- AlH3(N(CH3)3) adsorbed on Al-terminated γ-TiAl(110) precovered with 17.5 Al per nm², surface cell area 1.37 nm²: rev-vdW-DF2 shortest bond from adsorbate Al to surface Al 2.65 angstrom, minimum adsorbate–surface H–Al distance 1.71 angstrom, Al–N bond length in the adsorbate 2.10 angstrom, largest C-N bond length inside the adsorbate 1.49 angstrom, largest Al-H bond length inside the adsorbate 1.82 angstrom